- La$_3$IrIn$_3$Sn$_2$ in P$\bar{6}$2m: WC density of states within about 0.4 eV of the Fermi energy 0.443 states/eV per atom
- AuIn2 in Fm-3m: r2SCAN+D3(BJ) density of states within about 0.4 eV of the Fermi energy 0.327 states/eV per atom
- Pt4Au in C2/m: r²SCAN density of states within about 0.4 eV of the Fermi energy 1.205 states/eV per atom, polycrystalline shear modulus in the Voigt-Reuss-Hill approximation 48.50 GPa, Hill Young's modulus E$_H$ 136.4 GPa, isotropic Poisson ratio (VRH) 0.406, polycrystalline longitudinal sound velocity 3.855 km/s, polycrystalline transverse sound velocity 1.532 km/s
- NbPd5Ag2 in I4/mmm: GGA-PBEsol (remark: doubtful: it relaxed to a cell whose proportions differ from the given one's by over 8%) density of states within about 0.4 eV of the Fermi energy 0.485 states/eV per atom
- B2 cobalt monosilicide, indium-on-cobalt substitution (InCo), 3.12% In-doped: GGA-PBEsol density of states within about 0.4 eV of the Fermi energy 0.715 states/eV per atom, DOS spin polarization near E$_F$ -27.98 %, largest single-site spin moment (m$_{max}$) 0.512 Bohr magnetons
- CaMg$_2$Ir in Cmcm, indium-on-magnesium substitution (InMg), 1 of 16 replaced: HSE06 density of states within about 0.4 eV of the Fermi energy 0.358 states/eV per atom
- MoRh$_2$ in Cmcm, neutral molybdenum on the rhodium site (MoRh) (next to 4 Mo and 8 Rh), supercell size: 36 atoms: GGA-PBEsol density of states within about 0.4 eV of the Fermi energy 0.783 states/eV per atom
- L10 FeNi: WC density of states within about 0.4 eV of the Fermi energy 0.847 states/eV per atom, DOS spin polarization near E$_F$ -17.78 %, largest single-site spin moment (m$_{max}$) 2.539 Bohr magnetons [observed: Fe0.5Ni0.5 (alloy, Fm-3m): ordered moment 2.6 μB (for Fe, neutron diffraction and magnetometry)]
- PdZrWSe$_6$, isolated sheet: LDA density of states within about 0.4 eV of the Fermi energy 0.293 states/eV per atom
- Cr3Si-type Ti$_3$Pt, iridium-on-platinum substitution (IrPt), 25% Ir-doped: GGA-PBEsol density of states within about 0.4 eV of the Fermi energy 1.236 states/eV per atom
- Ga$_3$Al$_2$P$_3$Sb$_2$ in R3m: GGA-PBEsol density of states within about 0.4 eV of the Fermi energy 0.054 states/eV per atom
- TiNbCo$_4$Al$_2$ in P$\bar{4}$m2, zirconium-on-niobium substitution (ZrNb), 1 of 4 replaced: r2SCAN+rVV10 density of states within about 0.4 eV of the Fermi energy 0.737 states/eV per atom
- Zr$_3$Ge$_2$ in P4/mbm, neutral zirconium vacancy (VZr) (4-fold site), supercell size: 30 atoms: v2-sregTM density of states within about 0.4 eV of the Fermi energy 0.673 states/eV per atom
- PdCoO$_2$ delafossite, neutral cobalt on the palladium site (CoPd), supercell size: 28 atoms: PBEsol+SOC density of states within about 0.4 eV of the Fermi energy 0.508 states/eV per atom, net magnetic moment of the simulation cell (spin only) 1.609 Bohr magnetons, largest single-site spin moment (m$_{max}$) 1.602 Bohr magnetons, magnitude of the largest atomic orbital magnetic moment 0.238 Bohr magnetons
- Ti$_2$ZnSn in P4/mmm, neutral titanium vacancy (VTi), supercell size: 32 atoms: HSEsol density of states within about 0.4 eV of the Fermi energy 0.540 states/eV per atom
- MoRu$_4$Al$_3$ in P4/mmm, neutral aluminum on the ruthenium site (AlRu), supercell size: 32 atoms: mTASK (remark: doubtful: the average over energy may be far from the value at the Fermi level itself, and can even change the other way) density of states within about 0.4 eV of the Fermi energy 0.273 states/eV per atom
- Chevrel-phase Mo$_6$BiSe$_8$, phosphorus-on-selenium substitution (PSe) (4-fold site), 1 of 16 replaced: r²SCAN (remark: doubtful: the cells may differ in a second way, such as a distortion that only some of them made, so their differences needn't come from the stated change) density of states within about 0.4 eV of the Fermi energy 0.415 states/eV per atom
- D022 NbPd$_3$ in I4/mmm: r2SCAN+SOC density of states within about 0.4 eV of the Fermi energy 0.477 states/eV per atom
- B11 TiAu, cadmium-on-titanium substitution (CdTi), 1 of 16 replaced: r²SCAN density of states within about 0.4 eV of the Fermi energy 0.633 states/eV per atom
- Ti$_4$Ge$_2$SnPb in P2/m: HSE12 (remark: doubtful: the cells may differ in a second way, such as a distortion that only some of them made, so their differences needn't come from the stated change) density of states within about 0.4 eV of the Fermi energy 0.306 states/eV per atom
- Hf$_3$GaN$_2$ in P6$_3$/mmc, neutral interstitial boron (B$_\text{i}$), supercell size: 48 atoms: MGGAC density of states within about 0.4 eV of the Fermi energy 0.268 states/eV per atom
- Ti$_2$V$_2$GaS$_8$ in Imm2, hafnium-on-titanium substitution (Hf$_\text{Ti}$), 1 of 4 replaced: r²SCAN density of states within about 0.4 eV of the Fermi energy 0.246 states/eV per atom, DOS spin polarization near E$_F$ 37.58 %, net magnetic moment of the simulation cell (spin only) 9.276 Bohr magnetons, largest single-site spin moment (m$_{max}$) 1.812 Bohr magnetons
- CrB-type manganese monoboride, nickel-on-manganese substitution (NiMn), 1 of 12 replaced: optB88-vdW density of states within about 0.4 eV of the Fermi energy 0.624 states/eV per atom, DOS spin polarization near E$_F$ 14.46 %, net magnetic moment of the simulation cell (spin only) 19.08 Bohr magnetons, largest single-site spin moment (m$_{max}$) 1.875 Bohr magnetons
- Ca$_3$Ni$_4$Si$_4$ in I$\bar{4}$3m: rMS-RPBEl density of states within about 0.4 eV of the Fermi energy 0.511 states/eV per atom